First-principles data

formula	symmetry	case	functional	remark	result
(001) silicon with a nitrided SiO2 dielectric	-	Si atom (bonded to 1 H at 1.50 Å, 1 N at 1.75 Å and 2 Si at 2.33 to 2.35 Å; bonded to the added H; 1.3 Å into the Si from the interface) at a regular Si-Si bond with added H (charge -1; 1.2 Å into the Si from the interface) in a stack	PBEsol ΔSCF on HSE06 geometries	atoms' shifts narrowly missed their lab check; one small model of the interface; atoms move off their sites; the frozen core made Si's shifts 12% too large in test molecules	Si 2p binding energy shift with respect to the average in the interior of defect-free silicon 0.30 eV; initial-state contribution to the Si 2p core-level shift relative to the mean line position inside the defect-free Si -0.15 eV; final-state contribution to the Si 2p core-level shift relative to the mean line inside defect-free Si 0.45 eV
α-quartz SiO2	-	F(O)–C(Si) complex, charge -1, atom: Si with 1 F at 1.66 Å, 3 O at 1.66 to 1.74 Å and 1 C at 2.15 Å, 1.1 Å from the defect	r²SCAN ΔSCF	such values missed their lab check; the frozen core may make Si's shifts 10 to 20% too large	ΔEB(Si 2p) relative to the perfect crystal -1.26 eV; Si 2p BE shift due to initial-state effects, relative to the perfect lattice -0.81 eV; final-state term of the Si 2p CLS (referenced to the defect-free bulk) -0.45 eV
diamond cubic Si	Fd-3m	Bi(Si)–B(Si) complex, charge 0, atom: Si with 3 Si at 2.34 Å and 1 Bi at 2.64 Å, 2.6 Å from the defect	r²SCAN ΔSCF	such values missed their lab check; one k-point can split like atoms by about 0.3 eV; the frozen core may make Si's shifts 10 to 20% too large	ΔEB(Si 2p) relative to the perfect crystal 0.14 eV; Si 2p BE shift due to initial-state effects, relative to the perfect lattice 0.25 eV; final-state term of the Si 2p CLS (referenced to the defect-free bulk) -0.11 eV
β-Si3N4	P63/m	Si on N's site next to interstitial O, charge -3, on the N site with 3 Si at 1.73 to 1.74 Å, atom: Si with 4 Si at 2.22 to 2.48 Å, 1 O at 2.70 Å and 3 N at 2.78 to 2.88 Å, part of the defect	r²SCAN ΔSCF	such values missed their lab check; the frozen core may make Si's shifts 10 to 20% too large	ΔEB(Si 2p) relative to the perfect crystal -6.62 eV; Si 2p BE shift due to initial-state effects, relative to the perfect lattice -5.68 eV; final-state term of the Si 2p CLS (referenced to the defect-free bulk) -0.94 eV
SiO2/Si0.75Ge0.25(110) strained to Si	-	Si atom (bonded to 2 Si at 2.33 to 2.35 Å and 2 Ge at 2.36 to 2.37 Å; 2.7 Å into the Si0.75Ge0.25 from the interface) in a stack	HSE06 ΔSCF	atoms' shifts narrowly missed their lab check; one small model of the interface; the frozen core made Si's shifts 12% too large in test molecules	silicon 2p binding energy minus its average over the interior of the Si0.75Ge0.25 -0.08 eV
sinoite (Si2N2O)	-	Sb(Si) center, charge +1, atom: Si with 1 O at 1.62 Å and 3 N at 1.70 to 1.74 Å, 3.1 Å from the defect	r²SCAN ΔSCF	such values missed their lab check; the frozen core may make Si's shifts 10 to 20% too large	ΔEB(Si 2p) relative to the perfect crystal 0.79 eV; Si 2p BE shift due to initial-state effects, relative to the perfect lattice 0.81 eV; final-state term of the Si 2p CLS (referenced to the defect-free bulk) -0.02 eV
junction of amorphous HfO2 and amorphous SiO2 between TiN(001) slabs with its oxygen content raised by 1.7 atoms per square nanometer	-	added Si atom (bonded to 4 O at 1.62 to 1.68 Å; 3.4 Å into the amorphous HfO2 from the electrode's outer plane) at Si on Hf's site (3.4 Å into the amorphous HfO2 from the electrode's outer plane) in a stack	LAK ΔSCF on r²SCAN geometries	atoms' shifts narrowly missed their lab check; one small model of the interface; includes a wider rearrangement of the stack; the shift's zero is unsure by a few tenths of an eV; the frozen core made Si's shifts 12% too large in test molecules; includes this model's interface dipole	Si 2p XPS chemical shift from the mean binding energy 3–5.5 Å from the metal electrode in defect-free amorphous SiO2 -0.23 eV
4H-SiC	P63mc	Si on C's site next to interstitial O, 4H polytype, charge +2, on the C site with 4 Si at 1.88 to 1.90 Å, atom: Si with 1 O at 1.71 Å, 1 C at 2.03 Å and 3 Si at 2.11 to 2.35 Å, part of the defect	HSE06 ΔSCF on r²SCAN geometries	such values missed their lab check; the frozen core may make Si's shifts 10 to 20% too large	Si 2p BE shift referenced to the mean over Si sites in the pristine host 0.72 eV